DFT results

## orthorhombic AsVZr [Pnma]
DFT (r2SCAN) results
shear modulus: 96 GPa
Young's modulus (Y): 236 GPa

## orthorhombic Ga₃Mg₂Mn (112) surface [Cmcm]
DFT (r2SCAN) results
surface energy γ: 0.93 J m-2